Calculated properties

AlSr<sub>2</sub>O<sub>4</sub> (I4/mmm), (001) face, 6.2 Å thick film; MACE-MPA-0 (machine-learned potential); surface energy: 0.59 J/m²
Hf<sub>3</sub>Se<sub>4</sub> (C2/m), (010) face, 8.9 Å thick film; PET-OMat-S (machine-learned potential); surface energy: 0.66 J/m²
Ag<sub>2</sub>Au<sub>8</sub>Sc, slab model of the (100) surface, ca. 14 Å thick, in the ordered crystal's own setting; r²SCAN; work function φ: 4.30 eV
HgCd<sub>2</sub>MgTe<sub>4</sub> (Pm), neutral point defect Vac<sub>Te</sub> (next to 1 Cd, 1 Hg and 2 Mg), 32-site supercell, all Δμ = 0 relative to the elemental phases; MACE-MPA-0 (machine-learned potential); formation energy E<sub>f</sub>: 1.88 eV
Sn<sub>2</sub>Pd<sub>6</sub>Te (P-62m), neutral point defect Pd<sub>Sn</sub>, 27-site supercell, all Δμ = 0 relative to the elemental phases; r²SCAN-L (remark: doubtful: it includes the strain energy of another functional's geometry); formation energy E<sub>f</sub>: 0.90 eV
CaTiIr2Ge (I-4m2), neutral Ti vacancy, 25-atom cell; HISS; electronic density of states near the Fermi level (within about 0.4 eV): 0.406 states/eV per atom
Al<sub>2</sub>Zn<sub>3</sub>Se<sub>6</sub> (R3); PBEsol0; calculated widest gap in the density of states around E<sub>F</sub>: 3.373 eV; calculated occupied-unoccupied gap: 3.373 eV
Cu<sub>4</sub>Ag<sub>5</sub> (I4/mmm), (101) face, 11.3 Å thick film; PBEsol; surface energy: 1.35 J/m²
layered perovskite distrontium ruthenate; OFR2; electronic density of states near the Fermi level (within about 0.4 eV): 0.471 states/eV per atom
Ga<sub>3</sub>NPSb (Cm); PBEsol; calculated energy band gap: 0.00 eV
Al<sub>2</sub>BaGe<sub>2</sub> (I4/mmm), (100) face, 8.5 Å thick film; MACE-MPA-0 (machine-learned potential); surface energy: 0.67 J/m²
SnMg<sub>2</sub>SiP<sub>4</sub> (I-4), (100) face, 14.5 Å thick film; TASK; electron affinity χ: 3.32 eV